First-principles data

- rhombohedral BiFeO3 [R3c], -3% isotropic strain within the (0001) plane: SCAN (remark: not the ground state) magnetic moment per atom 0.97 Bohr magnetons per atom; vs lab value: BiFeO3 (perovskite): saturation moment per atom 0.01 μB (in a saturating field, 5 K, weak ferromagnetism of canted antiferromagnet, epitaxial film, SQUID magnetometry)
- C1 N1 Ta2 [Imm2]: PBE density of states within about 0.2 eV of the Fermi energy 0.532 states/eV per atom, average electron speed at the Fermi level 3.422 10⁵ m/s
- orthorhombic BaBr2, under 8 GPa pressure: HSE06@PBE computed bandgap 4.97 eV
- F10 Fe1 Ga2 Mn1 [C2/m], +1.5% isotropic strain within the (001) plane: PBE largest on-site spin moment 4.063 μB, mean in-plane stress (negative in compression) 1.742 GPa
- Sn1 Te1 Zr1 [P4/nmm]: MACE-MPA-0 (machine-learned potential) V/N 24.4 Å^3/atom
- Ir1 Zn1 [P6_3/mmc]: PBEsol (remark: doubtful) density of states within about 0.2 eV of the Fermi energy 0.643 states/eV per atom, average electron speed at the Fermi level 5.862 10⁵ m/s
- CrTiMoN3 [P3m1]: PET-OMat-S (machine-learned potential) frequency of the lowest Γ-point optical mode (negative values denote imaginary frequencies) 71.73 1/cm
- Cd4 S3 Te2 Zn1 [I4mm]: MACE-MPA-0 (machine-learned potential) (remark: without LO-TO splitting) maximum zone-center phonon frequency (no LO-TO splitting) 293 1/cm